Computed values

[HSE06-D3(BJ)//r2SCAN+rVV10] otherwise clean Ge(001)-2×1 at ε∥ = +1.5%, reaction BH2* → BH* + H* (decomposition of an adsorbed fragment; the group's H moves to a surface Ge atom that is three or more bonds from its site, and its B atom bonds to a surface Ge atom that is bonded to its site) at the two atoms of one dimer (Ge-BH2 and Ge-H), surface supercell of 2.64 nm² (remark: r2SCAN+rVV10 missed its lab check on barriers; the surface rearranged as it relaxed): reaction barrier = 1.85 eV, reverse barrier = 1.25 eV
[a collision-limit estimate on PBE0-D3(BJ) with Lindemann falloff] the gas-phase reaction BHI2 → BHI + I (remark: not checked against measurements): log10(k_max / s⁻¹) at 300 °C in 100 Pa N₂, with k_max an upper bound on the rate constant = -18.6
[r2SCAN] B at the Σ5 (001) twist GB in fcc Rh, one segregated atom for every 0.72 nm² of boundary (remark: this method missed its lab check): solute trapping energy at the most stable trap site relative to an interstitial site in bulk Rh, negative if trapped = -0.96 eV
[a collision-limit estimate on r2SCAN-D4//PBE0-D3(BJ) with Lindemann falloff] gas-phase reaction NbCp(CO)4 → NbCp(CO)3 + CO (remark: not checked against measurements; a ground state's spin is unsure; the products need a change of spin): log10(k_max / s⁻¹) at 300 °C in 100 Pa N₂, with k_max an upper bound on the rate constant = 1.2
[HSE06 on r2SCAN geometries] amorphous In-Ga-Zn oxide (In:Ga:Zn = 2:3:1), Zn atom (bonded to 4 O; 2.14 Å from the defect) at an O vacancy (charge 0; the missing O was bonded to 2 In, 1 Ga and 1 Zn; nearest metals Ga at 1.6 Å, In at 1.7 Å, Zn at 2.1 Å, In at 2.5 Å and In at 3.5 Å) (remark: such values missed their lab check; a learned potential made the glass): zinc-67 quadrupolar coupling C_Q = 32.2 MHz
[r2SCAN] In₂O₃ in the amorphous state, O atom (bonded to 3 In at 1.99 to 2.11 Å), defect-free, melt-quenched sample 3 (remark: such values missed their lab check; a learned potential made the glass): ¹⁷O quadrupole coupling C_Q (eQV_zz/h) = 5.04 MHz, quadrupolar asymmetry = 0.45
[RPBE-D3//r2SCAN+rVV10] adsorbed H₂S on a hydroxylated α-Al₂O₃(0001) slab with 5.1 terminal OH and 5.1 bridging OH per square nanometre, adsorbed as the whole molecule, 0.73 per square nanometre (remark: not checked against measurements): adsorption energy, negative when adsorption is favourable = -0.42 eV
[r2SCAN+rVV10] Si(100)-(2×1) with coadsorbed NH₂ and H (one pair per dimer, all NH₂ along one edge of the dimer row), band of the antisymmetric Si-N stretch of NH bonded to two Si (one mode per cell) at the reacting site after the step N-H* + SiMe3(NMe2) → N-SiMe3* + HNMe2, simulation cell of 1.2 nm² (remark: not checked against measurements; this method's intensities are noisy on Si and Ge, and weak ones by twofold or more; the product may have lower forms): integrated IR absorption intensity per cell, polarised along the surface normal = 120 km/mol
[PBEsol on r2SCAN+rVV10 geometries] Al-substituted rutile TiO₂ (8-f.u. supercell, 2 Al_Ti, 1 oxygen vacancy), lowest-energy configuration found, (101) film under +2% biaxial strain, space group P1, ideal rutile axes (remark: this method missed its lab check): high-frequency dielectric constant along a = 5.39, b-axis optical permittivity = 5.43, ε_∞ along c = 6.46
[r2SCAN] Nb at the coincidence interface of Mo(110) with N-terminated TiN(111), substituting on the most open Mo site, one solute atom per 0.98 nm², matched at 14:13 surface cells, rotated by 0.8°, TiN strained by 0.2% and -2.7% (remark: not checked against measurements; an idealized interface, with no sites tried inside the TiN): impurity segregation energy with respect to the substitutional position in bulk Mo (negative = attractive) = 0.02 eV
[harmonic transition-state theory on r2SCAN+rVV10//rev-vdW-DF2] SiHF(ads) → SiF(ads) + H(ads) on Si-terminated NbSi₂(101̄2) (remark: the same calculation in rev-vdW-DF2 missed its lab check on barriers; the surface itself rearranges): lg(k_fwd/s⁻¹) at 200 °C = 12.7, lg(k_fwd/s⁻¹) at 300 °C = 12.8, lg(k_fwd/s⁻¹) at 400 °C = 12.9
[PBEsol] Ca-Zr co-doped wurtzite AlN with 16.7% Ca and 16.7% Zr on the cation sites, (0001) growth plane, +2% biaxial strain, one quasi-random Al₃₂Ca₈Zr₈N₄₈ simulation cell, free of domain walls (remark: the same calculation in r2SCAN+rVV10 missed its lab check): out-of-plane d33,f of a substrate-clamped film = 14.89 pm/V
[CCSD(T)//ωB97X-D3(BJ)] the gas-phase dissociative ionization e⁻ + GeF3Cl → GeF2Cl + F⁺ + 2 e⁻ (remark: not checked against measurements): thermochemical reaction threshold ΔE(0 K) = 22.70 eV
[ωB97M-V//ωB97X-D3(BJ)] polar dissociation of an isolated HCHO molecule to CH₂⁺ and O⁻ by electron impact (remark: not checked against measurements): thermochemical reaction threshold ΔE(0 K) = 16.51 eV
[rev-vdW-DF2] Ti(N(CH3)2)2(HCl)N adsorbed on N/Ti-terminated TiN(100) (remark: this method missed its lab check; some starts fell apart, so it may be short-lived): E_f [Ti(s)/CH₄(g)/NH₃(g)/HCl(g)/H₂(g) references] = 2.73 eV
[PBEsol ΔSCF on HSE06 geometries] SiO₂ film on the Si(001) substrate in model 2, Si atom (bonded to 1 H at 1.50 Å, 2 O at 1.64 Å and 1 Si at 2.28 Å; bonded to the added H; 0.4 Å into the amorphous SiO2 from the interface) at interstitial H (charge 0; spin moment 1 μB; 0.1 Å into the Si from the interface) in a stack (remark: atoms' shifts narrowly missed their lab check; one small model of the interface; the mean of any spin-split line; the frozen core made Si's shifts 12% too large in test molecules; includes this model's interface dipole): Si 2p core-level binding-energy shift ΔE_B from the average peak position inside the pristine silicon = 1.66 eV
[transition-state theory on optB88-vdW//r2SCAN+rVV10] bare Ru(0001), reaction Ru(chd)(CO)3 → Ru(chd)(CO)3* (between the inhibitors; Ru(chd)(CO)3 = tricarbonyl(1,3-cyclohexadiene)ruthenium) at a full inhibitor layer of 3-hexyne (bound by hexyne → C6H9* + ½ H2; 3.2 per nm²), less one molecule per cell,, 1.57 nm² cell, gas at 10 Pa (remark: not checked against measurements; from a constrained structure, not a true saddle; other bonds change too; the inhibitors move aside, over an unknown barrier; the top may be a constrained point on the way into the layer; with estimated vibrations): common logarithm of the net per-site reaction rate in s⁻¹ at 150 °C, competition from other reactions ignored = -3.1, common logarithm of the net per-site reaction rate in s⁻¹ at 250 °C, competition from other reactions ignored = -3.2, common logarithm of the net per-site reaction rate in s⁻¹ at 350 °C, competition from other reactions ignored = -3.3
[LAK on r2SCAN geometries] a-InGaZnO₄ (low density, 5.53 g/cc), O atom (bonded to 1 In and 3 Zn; 3.95 Å from the defect) at an O vacancy (charge 0; the missing O was bonded to 1 Ga and 2 Zn; nearest metals Zn at 1.7 Å, Ga at 1.9 Å, Zn at 2.5 Å, Zn at 3.3 Å and Ga at 3.8 Å) (remark: such values missed their lab check; a learned potential made the glass; it may ionize in a larger cell): ¹⁷O quadrupole coupling C_Q (eQV_zz/h) = 1.80 MHz
[RPBE//rev-vdW-DF2] the reaction 9 AlH3(N(CH3)3)(g) + 2 Co(CO)3(NO)(g) → Co2Al9(s) + 9 N(CH3)3(g) + 6 CO(g) + 23/2 H2(g) + N2(g) + 2 H2O(g) (remark: this method missed its lab check, putting depositions too far uphill): reaction energy (electronic) = -4.80 eV, reaction free energy at 200 °C with each gas at 1 bar = -16.24 eV, reaction free energy at 300 °C with each gas at 1 bar = -18.50 eV, reaction free energy at 400 °C with each gas at 1 bar = -20.76 eV
[RPBE//r2SCAN+rVV10] clean silicon (001) 2×1 surface with one arsenic atom in the nearest like top-layer site not bonded to the site, reaction SiH3CH3(g) → SiH2CH3* + H* (dissociative adsorption) at the two atoms of one dimer (bare Si and bare Si), surface supercell of 2.36 nm² (remark: not checked against measurements): adsorption energy before reaction (negative if bound) = -0.02 eV, reaction energy with the separated reactants as the zero of energy, to the product = -1.72 eV
[r2SCAN-D4/SMD//B3LYP-D4 with no outer waters] aqueous conversion of [Al(HP2O7)(OH)(H2O)3]⁻ (octahedral, singlet, ligand bound by 2 phosphoryl O, protonated at phosphoryl O) to [Al(H2P2O7)(OH)2(H2O)2]⁻ (octahedral, singlet, ligand bound by 2 phosphoryl O, protonated at phosphoryl O ×2), balanced by liquid water; ligand, in any protonation state: pyrophosphate (remark: not checked against measurements): standard ΔG at 25 °C = 3.7 kJ mol⁻¹
[RPBE on rescaled r2SCAN geometries] RuAl (ruthenium monoaluminide) (Pm3̄m, #221), freestanding 0.45-nm-thick (100)-oriented thin film, 3-atomic-layer slab, Al termination on both surfaces, 300 K, current ∥ [010] (remark: not checked against measurements): Sharvin conductance per unit width = 3.63 G₀/nm, Sharvin conductance per unit area = 0.621 ×10¹⁵ S/m², ballistic conductance per unit area normalised by its bulk value = 0.500, conductivity relative to bulk at the same constant relaxation time = 0.359, majority-spin fraction of the ballistic conductance = 71 %
[r2SCAN] InAs (indium monoarsenide) (F4̄3m, #216), (110) antiphase domain boundary with a lateral shift, after a lateral shift from the ideal structure: expansion normal to the fault plane = 0.401 Å
[r2SCAN + T-matrix and Boltzmann transport] zinc blende aluminium antimonide, oxygen interstitial defect (Oᵢ), N_defect = 1e20 cm^-3, charge state -2, free-carrier scattering omitted (remark: this method missed its lab check on dopants that give free carriers; the defect's scattering is probably a little low): κ_L at 200 K = 24.2 W m-1 K-1, κ_L at 400 K = 15.1 W m-1 K-1, κ_L at 600 K = 11.3 W m-1 K-1
[r2SCAN-D4//ωB97X-D3(BJ)] the product complex of the gas-phase ligand exchange SiBr4 + AlH3 → SiHBr3 + AlH2Br, singlet (remark: not checked against measurements): ΔH_298 with respect to the isolated reactants = -113.6 kJ mol⁻¹
[PBE0-D3(BJ)/SMD//B3LYP-D4] aqueous cleavage of the Si-O bond of SiH2(OH)-OSiH3 (a cluster model of hydrogen silsesquioxane) by acid hydrolysis with H3O⁺, 3 extra explicit H2O, [etchant] = 1 M, associative pathway (remark: this method missed its lab check; in ωB97M-V/SMD it lies below a neighboring minimum, so is no barrier from that side; probably too high, as the hydronium must stay beside the bond): ΔG‡(TS1) vs. separated reactants (Si–O formation + H transfer, 25 °C) = 77.6 kJ mol⁻¹, ΔG(TS2, Si–O cleavage + H transfer) vs. separated reactants at 25 °C = 72.4 kJ mol⁻¹
[PBEsol] LaTe₃ (lanthanum tritelluride) (Cmcm, #63), r²SCAN meta-GGA geometry, axes labelled b, c, a from longest to shortest (remark: without dispersion, so weakly bound layers or chains may lie too far apart): average carrier speed at the Fermi level = 13.7 ×10⁵ m/s
[CCSD(T)//ωB97X-D3(BJ)] dissociative electron capture by gaseous Hf(O)H to give HfO⁻ and atomic hydrogen (remark: not checked against measurements): thermochemical reaction threshold ΔE(0 K) = 1.50 eV
[r2SCAN+rVV10] amorphous Si₃N₄, surface groups: 4.3 NH₂/nm² + 4.3 NH/nm², reaction [C5H7O2]* + Ru(dmpd)2 → dmpd* + [C5H7O2]Ru(dmpd) (Ru(dmpd)2 = bis(2,4-dimethylpentadienyl)ruthenium) at a full inhibitor layer of acetylacetone (enol) (bound by Hacac + NH2* → C5H7O2* + NH3; 3.4 per nm²), supercell area of 1.16 nm² (remark: not checked against measurements; from a constrained structure, not a true saddle; its edge-sharing tetrahedra may be unusually reactive; one patch of a glass that a learned potential made; the slab has a lower form): E_TS − E(separated reactants) = 7.14 eV, activation barrier from the adsorbed state = 7.82 eV
[ωB97M-V/SMD//B3LYP-D4] F⁻-induced Si–N bond scission in the SiCN model cluster Si(OH)₃-NHCH₃ in water, 3 extra explicit H2O, [etchant] = 1 M, associative pathway (remark: this method missed its lab check; ωB97M-V's Si-N barriers are far below those from measured etch rates): gas-phase electronic contribution to the activation free energy at 25 °C = -106.8 kJ mol⁻¹, solvation part of ΔG_act (continuum model, T = 25 °C) = 71.7 kJ mol⁻¹, vibrational zero-point term in the activation Gibbs energy at T = 25 °C = 12.3 kJ mol⁻¹, thermal enthalpy term in the activation free energy at 25 °C = -8.9 kJ mol⁻¹, entropic component of the activation free energy (−TΔS, 25 °C) = 72.8 kJ mol⁻¹
[PBEsol + Boltzmann transport with a constant mean free path] YAu₂ (I4/mmm, #139), geometry optimized at the r²SCAN level (remark: the same calculation in r2SCAN missed its lab check; the mean Hall coefficient's sign depends on the scattering that is assumed): ordinary R_H (B ∥ a, B → 0, 295 K) = -1.72 ×10⁻¹⁰ m³/C, low-field ordinary R_H (295 K, H ∥ c) = 3.11 ×10⁻¹⁰ m³/C, direction-averaged ordinary low-field Hall coefficient R_H at 295 K (negative for electrons) = -0.108 ×10⁻¹⁰ m³/C
[DD-PBE0] H_i in a-In-Ga-Zn-O (In:Ga:Zn = 1:3:6) (remark: a learned potential made the glass; not checked against measurements): std. dev. over samples of the (+1/-1) CTL (lowest-energy site per charge state, hydride sites only at charge -1) = 0.19 eV